Calculated properties

* an O vacancy in amorphous In-Ga-Zn oxide (In:Ga:Zn = 2:1:3), mean over sites: HSE06 (relaxed in HSE06) + transition-state theory with r²SCAN prefactors (remark: a learned potential made the glass; not checked against measurements) log10 of the vacancy hop rate (s⁻¹), lowest-barrier hop, charge state +2, 100 °C 4.5, log10 of the vacancy hop rate (s⁻¹), lowest-barrier hop, charge state +2, 250 °C 6.9
* perovskite BaZrO3 with 1 Zr replaced by Nb and 1 O by N in a supercell of 8 formula units, most favorable arrangement found, P4 symmetry, no external stress: DD-PBE0 on r²SCAN+rVV10 geometries (remark: not checked against measurements) calculated band gap 4.1 eV
* Ge(100)-(2×1), with one I on each dimer atom, etch step (*Ge)2(*GeI)GeI + H2O(g) + H2O(g) → (*Ge)2(*GeI)Ge(OH) + HI(g) + H2O(g) (H2O replacing I, with a second H2O as the proton's relay), 1.28 nm² cell: r²SCAN+rVV10 (remark: not checked against measurements) joint adsorption energy of both molecules prior to reaction, with negative values for bound states -0.62 eV, reaction energy ΔE = E(separated products) − E(separated reactants) 0.68 eV, E(adsorbed products) − E(separated reactants) 0.07 eV, desorption energy of the two gaseous products together 0.61 eV
* amorphous HfO2 with 6.7 OH groups/nm², surface O atom (bonded to Hf, and to C of the adsorbate; accepting an H bond from O; 1.4 Å below the adsorbate-free surface's top heavy atom) beside reacted CF2 (turned into CHF2 (with H from the slab, on Hf and O)), θ = 0.84 nm⁻²: r²SCAN+rVV10 (remark: one small patch, and a learned potential made the glass; other products may be lower) oxygen–hafnium bond length 2.12 Å, O–C bond length to the adsorbate 1.30 Å, H···A contact length of the accepted hydrogen bond (D = O) 2.23 Å
* monoclinic zirconium oxide, F_i–F_O complex, charge -1, spin 1/2, on the O site with 3 Zr at a mean 2.09 Å, about C1 symmetry, nucleus: Zr with 7 O at 2.05 to 2.21 Å, 4.08 Å from the atom with the most spin: r²SCAN on HSE06 geometries (remark: not checked against measurements) ⁹¹Zr quadrupole coupling constant CQ -22.9 MHz
* MgO in Fm-3m, interstitial He, in the lowest form on its migration path: hybrid DFT (HSE06) (remark: not checked against measurements) isotropic elastic dipole in charge state 0 (positive for lattice expansion) 6.9 eV
* Zr-doped MgZnO2 (Pmc2₁) with 3.12% of the Mg sites replaced by Zr (6.6×10²⁰ cm⁻³), ordered alloy, periodically repeated neutral dopants, lattice constants fixed at the undoped r2SCAN values, no SOC: TASK on r²SCAN geometries (remark: not checked against measurements) height of the Fermi level above the conduction band bottom for rigid-band doping of the pure crystal to the same free-electron density 1.021 eV, rigid-band DOS at EF of the host at the same n-type carrier concentration 2.3e+21 per eV per cm³
* the reaction ZnCl2* → ZnCl* + Cl* on W(110): harmonic transition-state theory on r²SCAN+rVV10//rev-vdW-DF2 (remark: the same calculation in rev-vdW-DF2 missed its lab check on barriers; no saddle was found on the path) log₁₀ of the surface reaction probability per collision from the gas phase at 300 °C 0.0
* amorphous Ga-Zn oxide (Ga:Zn = 2:1), O atom (of those within 4 Å) whose 1s level changes most at an O vacancy holding one H (charge +1): LAK ΔSCF on r²SCAN geometries (remark: not checked against measurements; a learned potential made the glass; some sites include a lasting rearrangement of the glass) O 1s XPS BE shift variability between sites (1 SD, n = 25) 0.57 eV
* bare Ir(111), band of the bend of CH bonded to two C and Ru (mixed with the C-C stretch of CH bonded to two C and Ru; the highest in wavenumber of 5 such; one mode per cell) at the reacting site after the step Ru(EtCp)2 → C14H17Ru* + H* (Ru(EtCp)2 dissociates at a C-H bond of an ethyl's CH3), 1.0 nm² cell: r²SCAN+rVV10 (remark: such values missed their lab check in r2SCAN+rVV10; the product may have lower forms) wave number (harmonic) 1420 cm^-1, harmonic freq. (deuterated, H → D) 1318 cm^-1
* clean (010) facet of β-Ga2O3, reaction Ga(SCH3)2* + CH3SH(g) → Ga(SCH3)3* + H* (on O) at a top Ga atom (originally bonded to 3 O), 1.37 nm² surface cell: r²SCAN+rVV10 (remark: not checked against measurements; a state may be metastable; the surface is metastable, as it has a lower form) ligand-uptake reaction energy -1.43 eV
* zinc-blende ZnS in F-43m, P on S's site, charge +3, C1 symmetry, local vibrational mode: the 3rd highest of 4 found about its light atoms, mostly of atoms other than the defect's P, in a phonon gap: HSE06 at r²SCAN's lattice (remark: its lab check passed, but had no case like this; the defect has a further local mode, which wasn't calculated; the cell may be too small) vibrational wavenumber in the harmonic approximation using a cell with 64 sites and a single k point 271 cm^-1
* surface obtained from bare a-Al2O3 by exchanging 5.4 O per nm² for 2 Cl apiece, reaction O(surface) + 2 HCl(g) → 2 Cl(surface) + H2O(g), 1.11 nm² surface cell: RPBE//r²SCAN+rVV10 (remark: not checked against measurements; a rebuilt layer, which a real surface needn't reach; one patch of a glass that a learned potential made) incremental reaction energy, averaged from 2.7 per nm² up to this coverage 0.04 eV
* gas-phase protolysis Rh(cod)Cp + HBr → Rh(cod)Br + CpH, cod: 1,5-cyclooctadiene: ωB97X-D3(BJ) entropy of activation at 298 K and 1 bar (singlet pathway, from separated reactants) -153.5 J/(mol K), zero-point energy of the singlet transition state relative to the separated reactants 1.5 kJ mol⁻¹
* Hf at the (11-21)[1-100] symmetric tilt grain boundary in hcp Ru, one solute atom per 0.84 nm²: DFT (r2SCAN) (remark: not checked against measurements; the host has moments that may be an artifact) surface segregation energy from a substitutional site in bulk Ru, solute left at its as-cleaved site (negative if bound) -1.11 eV
* amorphous SiO2 with 4.1 OH/nm², band of the O-H stretch of OH bonded to Hf (the higher in wavenumber of 2 such; one mode per cell) at the reacting site before the step O-H* + O-Hf(OH)3* → (O)2Hf(OH)2* + H2O (earlier: HfCl4 binds at O-H and loses Cl as HCl, then H2O replaces the grafted group's Cl with OH, releasing HCl (three times)), cell area 1.5 nm²: r²SCAN+rVV10 (remark: one small patch, and a learned potential made the glass) average length of the bonds undergoing the stretching vibration 0.953 Å, axial component of the bond's Cartesian interatomic force constant 53.8 eV/Å²